Calculated properties

Within optB88-vdW//rev-vdW-DF2, SiH2I adsorbed on Si-terminated tetragonal MoSi2(112) (remark: the same calculation in rev-vdW-DF2 missed its lab check) is found to have a formation energy (against SiH4(g), HI(g) and H2(g)) of -1.77 eV. cyclo[C(CH₂CH₃)(SiH₂)CHCHCHCH] on Ru/Si-terminated RuSi(110) in the CsCl structure type was studied in rev-vdW-DF2 (remark: this method missed its lab check), where its formation energy (against CH4(g), SiH4(g) and H2(g)) equals 4.91 eV. Within DD-PBE0, a substitutional fluorine impurity (F_O) in amorphous Ga₂O₃ (at an O site originally bonded to Ga at 1.82 Å, Ga at 1.84 Å, Ga at 1.89 Å, Fermi level at the conduction band minimum, against ½F2 and ½O2) (remark: a learned potential made the glass; not checked against measurements; one site in one model; the ion has left its site, so it's more like an interstitial near a neutral vacancy) is found to have a formation energy (charge -1) of 0.19 eV. Within HSE, F interstitial in 5:1:3 (In:Ga:Zn) amorphous In-Ga-Zn oxide (at a site where it rests at charge -1 as a fluoride ion, with F bonded to In at 2.23 Å, Zn at 2.24 Å, In at 2.26 Å, Fermi level at the conduction band minimum, against ½F2) (remark: a learned potential made the glass; not checked against measurements; one site in one model) is found to have a formation energy (charge -1) of -2.83 eV. Ru(tmm)(CO) adsorbed on Ru(10-11) (tmm: trimethylenemethane) was studied in RPBE//rev-vdW-DF2 (remark: the same calculation in rev-vdW-DF2 missed its lab check), where its formation energy (against Ru(s), CH4(g), H2O(g) and H2(g)) equals 5.67 eV. the aluminum acetylacetonate species Al(acac)(CH₃) on Cu(111) (acac: acetylacetonate) was studied in optB88-vdW//rev-vdW-DF2 (remark: the same calculation in rev-vdW-DF2 missed its lab check), where its formation energy (against Al(s), CH4(g), H2O(g) and H2(g)) equals 2.49 eV. F_i in a-In-Zn-O (In:Zn = 1:5) (at a site where it rests at charge -1 as a fluoride ion, with F bonded to Zn at 1.95 Å, Zn at 2.04 Å, Zn at 2.10 Å, Fermi level at the conduction band minimum, against ½F2) was studied in HISS (remark: a learned potential made the glass; not checked against measurements; one site in one model), where its formation energy (charge -1) equals -3.26 eV. Within rev-vdW-DF2, Sc(cyclo[CCHCHCHCH]) adsorbed on Al/Sc-terminated Al3Sc(111) precovered with 10.3 N per nm² (1.16 nm² cell) (remark: this method missed its lab check on clean surfaces; the surface itself rearranges; the layer rearranges into a higher form than its reference, and a lower one may exist; may include a further rebuilding of the surface) is found to have a formation energy (against Sc(s), CH4(g) and H2(g)) of 2.32 eV and a change in adsorption energy from the clean surface (positive if weaker) of -1.81 eV. Within HISS, an interstitial H atom near the interface of a HfO₂ layer on Si(001) (0.6 Å into the Si from interface 1, the upper (001) face of Si against HfO2, bonded to 1 O at charge +1, bonded to 1 Hf + 1 Si at charge -1, Fermi level at the VBM of Si, against H2 molecules) (remark: one site in one model; its depth differs with its charge; not checked against measurements) is found to have a formation energy (charge +1) of -1.20 eV. Within rev-vdW-DF2, nitrogen adatom on oxygen-precovered iridium (111) (9.7 × 10¹⁴ O atoms/cm²) (1.03 nm² cell) (remark: this method missed its lab check on clean surfaces; the layer rearranges into a higher form than its reference, and a lower one may exist; the search may have missed a lower arrangement of the layer) is found to have a formation energy (against NH3(g) and H2(g)) of 2.05 eV and a change in adsorption energy from the clean surface (positive if weaker) of 1.56 eV. Mo(HCl)N on β-Mo₂N(001) with both Mo and N atoms in the terminating layer was studied in RPBE//rev-vdW-DF2 (remark: the same calculation in rev-vdW-DF2 missed its lab check; some starts fell apart, so it may be short-lived), where its formation energy (against Mo(s), HCl(g), NH3(g) and H2(g)) equals 1.45 eV. Within DD-PBE0, a substitutional fluorine impurity (F_O) in amorphous In-Ga-Zn-O of composition In:Ga:Zn = 1:3:2 (at an O site originally bonded to Ga at 1.82 Å, Ga at 1.83 Å, Zn at 1.99 Å, Fermi level at the conduction band minimum, against ½F2 and ½O2) (remark: a learned potential made the glass; not checked against measurements; one site in one model; the ion has left its site, so it's more like an interstitial near a neutral vacancy) is found to have a formation energy (charge -1) of 0.10 eV. adsorbed CH₂NCH₂ on Hf/N-terminated HfN(100) was studied in RPBE//rev-vdW-DF2 (remark: the same calculation in rev-vdW-DF2 missed its lab check; the program warned about an electronic state), where its formation energy (against CH4(g), NH3(g) and H2(g)) equals 2.78 eV. Within rev-vdW-DF2, SiH adsorbed on Si-terminated PtSi(011) (axes b < a < c) (remark: this method missed its lab check) is found to have a formation energy (against SiH4(g) and H2(g)) of -0.28 eV. SiHBr₂ on the Si-terminated (021) facet of TiSi₂ in the C49 structure (axis convention a < c < b) was studied in r2SCAN+rVV10//rev-vdW-DF2 (remark: the same calculation in rev-vdW-DF2 missed its lab check), where its formation energy (against HBr(g), SiH4(g) and H2(g)) equals -2.67 eV. Within RPBE on r2SCAN geometries, a neutral vacancy on the Ni sublattice (V_Ni) in nickel monoaluminide in Pm3̄m (rich limits set by the pure elements or spontaneous vacancies, ignoring other compounds) (remark: not checked against measurements) is found to have a formation energy (Ni-rich) of 1.04 eV and a formation energy (Al-rich) of 0.00 eV. CNH* on Al-terminated RuAl(100) was studied in r2SCAN+rVV10//rev-vdW-DF2 (remark: the same calculation in rev-vdW-DF2 missed its lab check), where its formation energy (against CH4(g), NH3(g) and H2(g)) equals 2.48 eV. Within r2SCAN+rVV10//rev-vdW-DF2, CCHCHCO adsorbed on the Rh (111) facet (remark: the same calculation in rev-vdW-DF2 missed its lab check; the slab's lower magnetic state isn't used) is found to have a formation energy (against CH4(g), H2O(g) and H2(g)) of 4.57 eV. O_i in a-In-Zn-O (In:Zn = 1:3) (at a site where it rests at charge 0 as a peroxide ion, with O bonded to Zn at 2.08 Å, In at 2.27 Å, and O bonded to Zn at 2.02 Å, Zn at 2.02 Å, Zn at 2.05 Å, Fermi level at the conduction band minimum, against ½O2) was studied in HSE06 (relaxed in HSE06) (remark: a learned potential made the glass; not checked against measurements, and a related check on crystals missed; one site in one model; includes a lasting rearrangement of the glass), where its formation energy (charge -1) equals 0.88 eV and its formation energy (charge -2) equals -0.29 eV. interstitial molecular H₂ in amorphous In-Ga-Zn-O with In:Ga:Zn of 2:2:1 (mean over sites beside voids, Fermi level at the conduction band minimum, against H2 gas) was studied in r²SCAN (remark: a learned potential made the glass; not checked against measurements), where its formation energy (charge 0, where H2 stays whole) equals 0.09 eV. Within HISS, F_O in low-density a-InGaZnO₄ (5.53 g/cm³) (at an O site originally bonded to Zn at 2.07 Å, In at 2.09 Å, In at 2.15 Å, Zn at 2.17 Å, Fermi level at the conduction band minimum, against ½F2 and ½O2) (remark: a learned potential made the glass; not checked against measurements; one site in one model; includes a lasting rearrangement of the glass) is found to have a formation energy (charge -1) of 0.07 eV. Within DD-PBE0, one Cl atom replacing one O atom in amorphous In-Ga oxide (In:Ga atomic ratio 1:1) (at an O site originally bonded to Ga at 1.98 Å, Ga at 2.04 Å, In at 2.16 Å, In at 2.54 Å, Fermi level at the conduction band minimum, against ½Cl2 and ½O2) (remark: a learned potential made the glass; not checked against measurements; one site in one model) is found to have a formation energy (charge +1) of 2.13 eV and a formation energy (charge -1) of 3.88 eV. CHOH adsorbed on Mo(110) already carrying 2.7 CH₂CHCH₂ adsorbates per square nanometre (1.12 nm² cell) was studied in rev-vdW-DF2 (remark: this method missed its lab check on clean surfaces; an adsorbed state may be short-lived), where its formation energy (against CH4(g), H2O(g) and H2(g)) equals 1.13 eV and its change in adsorption energy from the clean surface (positive if weaker) equals 0.17 eV. Within optB88-vdW//rev-vdW-DF2, Ti(CH₂)(CH₃)* on Al-terminated Al₃Ti(110) (remark: the same calculation in rev-vdW-DF2 missed its lab check) is found to have a formation energy (against Ti(s), CH4(g) and H2(g)) of 0.95 eV. Si(CH₃)₂ adsorbed on the W (110) facet was studied in RPBE//rev-vdW-DF2 (remark: the same calculation in rev-vdW-DF2 missed its lab check), where its formation energy (against CH4(g), SiH4(g) and H2(g)) equals 0.11 eV. F interstitial in 4:2:3 (In:Ga:Zn) amorphous In-Ga-Zn oxide (at a site where it rests at charge -1 as a fluoride ion, with F bonded to Ga at 2.14 Å, In at 2.16 Å, Fermi level at the conduction band minimum, against ½F2) was studied in r²SCAN (remark: a learned potential made the glass; not checked against measurements; one site in one model), where its formation energy (charge -1) equals -3.53 eV. F_i in a-Ga-Zn-O (Ga:Zn = 2:1) (at a site where it rests at charge -1 as a fluoride ion, with F bonded to Ga at 1.87 Å, Fermi level at the conduction band minimum, against ½F2) was studied in HISS (remark: a learned potential made the glass; not checked against measurements; one site in one model), where its formation energy (charge -1) equals -4.27 eV. Within HSE, one excess H2O in molecular or dissociated (2 OH) form in a-InGaZnO (In/Ga/Zn = 1/2/1) (at a site beside a void where it rests at charge 0 as two hydroxyls, with O bonded to Zn at 2.02 Å, Ga at 2.05 Å, Ga at 2.05 Å, and O bonded to Zn at 2.03 Å, In at 2.12 Å, Fermi level at the conduction band minimum, against water vapour) (remark: a learned potential made the glass; not checked against measurements, and a related check on crystals missed; without dispersion; one site in one model) is found to have a formation energy (charge 0) of -0.96 eV. N on O's site in amorphous Ga-Zn oxide (Ga:Zn = 1:5) (at an O site originally bonded to Ga at 1.80 Å, Ga at 1.82 Å, Zn at 1.96 Å, Fermi level at the conduction band minimum, against ½N2 and ½O2) was studied in HISS (remark: a learned potential made the glass; not checked against measurements, and a related check on crystals missed; a single hole may be bound too weakly; one site in one model), where its formation energy (charge 0) equals 4.70 eV. Within rev-vdW-DF2, atomic O adsorbed on Ni/Si-terminated NiSi(111) precovered with 13.0 Si per nm² (1.16 nm² cell) (remark: this method missed its lab check on clean surfaces) is found to have a formation energy (against H2O(g) and H2(g)) of -1.37 eV and a change in adsorption energy from the clean surface (positive if weaker) of -0.09 eV. Within RPBE//rev-vdW-DF2, SiHCl adsorbed on Si-terminated HfSi(210) (axes b < c < a) (remark: the same calculation in rev-vdW-DF2 missed its lab check) is found to have a formation energy (against SiH4(g), HCl(g) and H2(g)) of -1.10 eV. Within r2SCAN+rVV10//rev-vdW-DF2, cyclo[CCH₂CH₂CHCHCHCH₂CH] on the Al termination of θ-CuAl₂(001) (remark: the same calculation in rev-vdW-DF2 missed its lab check) is found to have a formation energy (against CH4(g) and H2(g)) of 8.68 eV.